First-principles data

Crystal & Symmetry & Case & Theory & Remark & Result \\
\hline
amorphous oxide with a metal composition of In:Ga:Zn = 3:1:2 & - & O atom (bonded to 2 In and 1 Ga; 2.97 Å from the defect) at an O vacancy holding one H (charge +1; as H on metal; the missing O was bonded to 2 In and 1 Ga; nearest metals In at 2.0 Å, In at 2.4 Å, Ga at 2.4 Å, Ga at 3.2 Å and Zn at 3.5 Å) & r²SCAN & such values missed their lab check; a learned potential made the glass & nuclear quadrupole coupling constant C_Q of ¹⁷O 6.25 MHz; EFG asymmetry parameter η 0.47 \\
COOH adsorbate on ruthenium (0001) with ethylbenzene preadsorbed at an areal density of 1.3 nm⁻² & - & 1.59 nm² cell, PhEt: ethylbenzene & rev-vdW-DF2 & - & net atoms-in-molecules (AIM) charge of the adsorbate -0.49 e; ΔΦ$_{ads}$ 0.12 eV; highest harmonic wavenumber of the adsorbate 3520 cm^-1 \\
Cu(CH3N(CH3)CH2CH(CH2)O)(dmap) adsorbed on Al-terminated θ-CuAl2(001) & - & dmap: 1-dimethylamino-2-propoxide & rev-vdW-DF2 & a bond is so stretched that an adsorbate may be little more than its pieces & shortest Cu_ads–Cu_surf distance 2.46 Å; shortest Cu–Al bond length between adsorbate and surface 2.54 Å; shortest C–Al bond length between adsorbate and surface 2.03 Å; shortest O–Al bond length between adsorbate and surface 1.79 Å; shortest N–Al bond length between adsorbate and surface 2.30 Å; max. C-C bond length (adsorbate) 1.54 Å \\
2H-MoS2 (P63/mmc) with V on 12.5% of the Mo sites (2.3×10²¹ cm⁻³) & - & bulk layered crystal, periodic array of neutral dopants, at the undoped r2SCAN+rVV10 lattice, no spin-orbit coupling & LAK on r2SCAN+rVV10 geometries & not checked against measurements & energy of the conduction valley at K relative to the band edge (undoped host) 0.039 eV; change on doping in the energy of the conduction valley at K relative to the band edge -0.064 eV \\
C$_2$H$_6$ on Mo(110) precovered with 0.5 ML O in threefold hollow sites, (2×1) cell & - & coverage 0.89 per nm², intact & r2SCAN+rVV10 & - & shortest non-bonded adsorbate H to surface Mo distance 2.74 Å; largest Δd(C-H) on adsorption 0.011 Å; largest C-C bond length change upon adsorption -0.004 Å \\
the gas-phase dissociation GeCl3(NMe2) → GeCl3 + NMe2 & - & - & B2GP-PLYP-D3(BJ)//ωB97X-D3(BJ) & not checked against measurements & 0 K bond dissociation energy 3.15 eV \\
interstitial O in amorphous InGaZnO4 (cooled at 270 K/ps) & - & at a site where it rests at charge 0 as a peroxide ion, with O bonded to In at 2.16 Å, In at 2.19 Å, Zn at 2.37 Å, and O bonded to Zn at 1.96 Å, Zn at 2.06 Å & HISS & a learned potential made the glass; not checked against measurements, and a related check on crystals missed; one site in one model & transition level (0/-2) below E$_c$ 1.21 eV; transition level (0/-2) above E$_v$ 2.21 eV \\
the aqueous cleavage of the Si-O bond of Si(CH3)3-OSi(OH)3 (a cluster model of a silylated oxide or low-k film) by OH⁻ & - & 3 further explicit waters, etchant at 1 mol/L, associative path & LC-ωPBE-D3(BJ)/SMD//B3LYP-D4 & this method missed its lab check; the change with temperature is unreliable & log10 of the per-bond transition state theory rate in s⁻¹ at 80 °C in 1 M etchant -0.6 \\
Ti6O & P-31c & - & RPBE//rev-vdW-DF2 & not checked against measurements & free energy of formation at 200 °C from solid titanium and O$_2$ gas at 1 bar, with harmonic phonons -0.675 eV per atom; free energy of formation at 300 °C from solid titanium and O$_2$ gas at 1 bar, with harmonic phonons -0.658 eV per atom; free energy of formation at 400 °C from solid titanium and O$_2$ gas at 1 bar, with harmonic phonons -0.642 eV per atom \\
gaseous OsI⁻ & - & quintet, anion of: osmium monoiodide & ωB97X-D3(BJ) & - & ZPE correction 0.009 eV; harmonic frequency 151 cm^-1 \\
clean (111) surface of copper & - & reaction [C6H13S]* + Hf(NMe2)4 → NMe2* + [C6H13S]Hf(NMe2)3 (Hf(NMe2)4 = tetrakis(dimethylamido)hafnium) at a full inhibitor layer of hexanethiol (bound by HexSH → C6H13S* + ½ H2; 6.1 per nm²), less one molecule per cell,, 1.48 nm² cell & rev-vdW-DF2//r2SCAN+rVV10 & not checked against measurements; from a constrained structure, not a true saddle & TS energy relative to separated reactants 5.47 eV; activation barrier relative to the adsorbed state 5.98 eV \\
gaseous Si2Cl6 & - & - & ωB97X-D3(BJ) & - & molecular dipole moment 0.00 D \\
unimolecular decomposition SOF$_2$⁻ → O⁻ + SF$_2$ in vacuum & - & - & ωB97M-V//ωB97X-D3(BJ) & not checked against measurements & ΔE$_{diss}$(0 K) 5.14 eV \\
aqueous cleavage of the Si-Si bond of SiH-Si across the dimer of a nine-atom cage cut from Si(100) and capped with H (a cluster model of silicon) by HF & - & 3 further explicit waters, etchant at 1 mol/L, direct path with no adduct & ωB97M-V/SMD//B3LYP-D4 & this method missed its lab check; no saddle was found, so a constrained structure stands in for it & Gibbs energy of the first transition state relative to the separated reactants (Si-F forms, Si-Si breaks and 2 H transfers, 25 °C) 94.6 kJ/mol \\
CH$_3$C(CH$_2$)OH on Al-terminated RuAl(100) & - & - & detailed balance with unit sticking on optB88-vdW//rev-vdW-DF2 & the same calculation in rev-vdW-DF2 missed its lab check on binding energies & log10(k$_{des}$/s⁻¹) at 200 °C 2.4; log10(k$_{des}$/s⁻¹) at 300 °C 5.1; log10(k$_{des}$/s⁻¹) at 400 °C 7.0 \\
amorphous Ga-Zn oxide (Ga:Zn = 1:5) & - & Zn atom (bonded to 5 O; 3.81 Å from the defect) at an O vacancy holding one H (charge +1; as H on metal; the missing O was bonded to 1 Ga and 2 Zn; nearest metals Ga at 1.9 Å, Zn at 2.0 Å, Zn at 2.6 Å, Zn at 2.8 Å and Zn at 2.9 Å) & HSE06 on r2SCAN geometries & such values missed their lab check; a learned potential made the glass; includes a lasting rearrangement of the glass & ⁶⁷Zn NQCC (C_Q) 17.7 MHz \\
Ir(111) with a quarter monolayer of O adsorbed at fcc hollows in a (2×2) pattern & - & N atom (bonded to 2 C and Ta; N-C 1.45 to 1.46 Å, N-Ta 2.04 Å; one of 2 alike) of intact adsorbed Ta(NMe2)5, coverage 0.98 per nm² & PBEsol ΔSCF on r2SCAN+rVV10 geometries & not checked against measurements; at best metastable, as a reacted form is lower; the hole is probably overscreened in this small cell & core-level N 1s binding-energy shift (relative to N bonded to 2 C and Ta in gaseous Ta(NMe2)5, 1.45, 1.45 and 2.04 Å from its heavy neighbours, after adding the adsorbate-free surface's work function) 0.64 eV \\
amorphous TiO$_2$ with 4.1 OH/nm² & - & reaction C5H13O3Si* + H2O → C5H14O3Si + OH* at a full inhibitor layer of trimethoxy(propyl)silane (bound by Si(nPr)(OMe)3 + H* → SiC5H13O2* + CH4O; 2.0 per nm²), 1.46 nm² cell, gas at 10 Pa & transition-state theory on rev-vdW-DF2//r2SCAN+rVV10 & r2SCAN+rVV10 missed its lab check on layers' densities and losses; one patch of a glass that a learned potential made; the loss may only thin the layer; the reference surface relaxed to a lower form; with estimated vibrations & log10 of the net rate per site in s⁻¹ at 150 °C, ignoring competing reactions -6.5; log10 of the net rate per site in s⁻¹ at 250 °C, ignoring competing reactions -4.0; log10 of the net rate per site in s⁻¹ at 350 °C, ignoring competing reactions -2.8; log10 of the net rate per site in s⁻¹ at 450 °C, ignoring competing reactions -2.2 \\
anatase TiO$_2$ co-doped with 1 Sc and 1 V on Ti sites per 16 formula units & - & lowest arrangement found, stress-free, space group P1, the ideal anatase cell's axes a ≤ b, single domain at 0 K and fixed strain & LDA & the same calculation in r2SCAN+rVV10 missed its lab check; the cell is polar, so this may be a frozen ferroelectric's response & static relative permittivity ε$_r$ (lowest principal value) 27.2; middle principal value of the diagonalised static permittivity tensor 48.0; maximum static dielectric eigenvalue ε$_{max}$ 55.7 \\
gaseous SiPhF2⁻ & - & anion of: difluoro(phenyl)silicon & ωB97M-V//ωB97X-D3(BJ) & - & multiplicity of the most stable spin state 1 \\
gaseous PbCl3 & - & name: lead trichloride & ωB97X-D3(BJ) & - & Pb–Cl distance (center to ligand) 2.418 Å; smallest angle subtended at lead by two bonded chlorine atoms 108 degrees; maximum Cl–Pb–Cl valence angle 109 degrees \\
N on O's site in amorphous Ga-Zn oxide (Ga:Zn = 2:1) & - & at an O site originally bonded to Ga at 1.82 Å, Ga at 1.84 Å, Zn at 1.95 Å & r²SCAN & a learned potential made the glass; not checked against measurements, and a related check on crystals missed; one site in one model & V_O filling energy per ½N$_2$ (charge 0 vacant, -1 occupied, ε$_F$ at the CBM, negative if energy is released) -0.10 eV; V_O filling energy per ½N$_2$ (charge +2 vacant, -1 occupied, ε$_F$ at the CBM, negative if energy is released) -0.79 eV \\
bare β-Si3N4(0001) & - & reaction Si2Cl6 → SiCl3* + SiCl3* (dissociative adsorption; SiCl3 = trichlorosilyl), 1.50 nm² cell & rev-vdW-DF2//r2SCAN+rVV10 & not checked against measurements & E$_{ads}$ before reaction (negative = bound) -3.39 eV; reaction energy (from the separated reactants to the product, at the best site found) -3.35 eV \\
gas-phase ion-pair dissociation e⁻ + SO$_2$Br$_2$ → SO$_2$Br⁺ (rearranged) + Br⁻ + e⁻ & - & - & B2GP-PLYP-D3(BJ)//ωB97X-D3(BJ) & not checked against measurements & thermodynamic threshold energy at 0 K 8.27 eV \\
wurtzite AlN & P63mc & In on Al's site, neutral, 1e20 defects/cm³, averaged over directions & HSE06 (partly with r2SCAN force constants) + T-matrix and Boltzmann transport & the same calculation in r2SCAN missed its lab check & lattice thermal conductivity κ$_L$ at room temperature for a boundary mean free path of 20 nm 29.9 W m⁻¹ K⁻¹; lattice thermal conductivity κ$_L$ at room temperature for a boundary mean free path of 100 nm 62.0 W m⁻¹ K⁻¹; lattice thermal conductivity κ$_L$ at room temperature for a boundary mean free path of 1000 nm 94.7 W m⁻¹ K⁻¹ \\
ZnO (P63mc) with La on 6.25% of the Zn sites (2.6×10²¹ cm⁻³) & - & periodic array of neutral dopants, at the undoped r2SCAN lattice, no spin-orbit coupling & HSE06 on r2SCAN geometries & not checked against measurements & valence band edge shift due to doping (lowest split component) -0.601 eV; spectral weight w of the lowest-lying state split from the VB edge 7 %; doping shift ΔE$_v$ of the second-lowest-energy component of the split VB edge 0.016 eV; share of the valence-band-edge spectral weight in the second-lowest split level 75 % \\
cerium-doped Hf$_{0.5}$Zr$_{0.5}$O$_2$ in the polar Pca2_1 phase, Ce on 18.8% of cation sites & - & stress-free, one quasi-random Hf13Zr13Ce6O64 cell, single domain, axis 1 the long one and 3 along the polarization as counted from fluorite & HSE06 & not checked against measurements & elastic stiffness constant C$_{11}$ 322 GPa; elastic stiffness constant C$_{22}$ 402 GPa; elastic stiffness constant C$_{33}$ 397 GPa; elastic stiffness constant C$_{23}$ 142 GPa; elastic stiffness constant C$_{13}$ 107 GPa; elastic stiffness constant C$_{12}$ 135 GPa \\
polar orthorhombic (Pca21) ZrO$_2$ with Ca on 3.12% of the cation sites and compensating vacancies on 1.56% of the O sites & - & (001) film at -2% biaxial strain, one quasi-random Zr31CaO63 cell, lowest unconstrained path found for polarization reversal in 32 formula units & r²SCAN & not checked against measurements & polarisation switching barrier 27.0 meV per formula unit \\
Si2N2O & Cmc21 & Zn on Si's site, charge -1, spin 1/2, about C1 symmetry & r2SCAN on HSE06 geometries & - & sum of N atomic spin populations 0.90 electrons; sum of O atomic spin populations 0.06 electrons; sum of Si atomic spin populations 0.01 electrons; sum of Zn atomic spin populations 0.04 electrons \\
tetragonal (P42/nmc) Hf0.5Zr0.5O2 with La on 12.5% of the cation sites, Ti on 6.25% of the cation sites and compensating vacancies on 3.12% of the O sites & - & stress-free, one quasi-random Hf13Zr13La4Ti2O62 cell & HSE06 on r2SCAN+rVV10 geometries & the same calculation in r2SCAN+rVV10 missed its lab check; the tetragonal cell is distorted, and is tetragonal only on average & relative energy with respect to the ferroelectric Pca2_1 phase -28.1 meV per formula unit \\
a free-standing (-111) film of 2 cation layers cut from monoclinic (P21/c) HfO2 & - & in-plane lattice relaxed, with areas as cut, bare & r2SCAN on r2SCAN+rVV10 geometries & not checked against measurements & surface energy σ (mean of both faces) 1.2 J/m²; E − E(bulk monoclinic P21/c) 791.7 meV per cation; absolute vacuum-level difference between the two surfaces 0.00 eV \\
metathesis reaction MoOCl$_4$ + SiH$_2$Cl$_2$ → MoH(O)Cl$_3$ + SiHCl$_3$ in the gas phase & - & - & transition-state theory with Eckart tunneling on PBE0-D3(BJ)//ωB97X-D3(BJ) & not checked against measurements & log₁₀ of the second-order rate constant (cm³ molecule⁻¹ s⁻¹) in the infinite-pressure limit at 100 °C -24.1; log₁₀ of the second-order rate constant (cm³ molecule⁻¹ s⁻¹) in the infinite-pressure limit at 200 °C -22.2; log₁₀ of the second-order rate constant (cm³ molecule⁻¹ s⁻¹) in the infinite-pressure limit at 300 °C -21.0; log₁₀ of the second-order rate constant (cm³ molecule⁻¹ s⁻¹) in the infinite-pressure limit at 400 °C -20.1 \\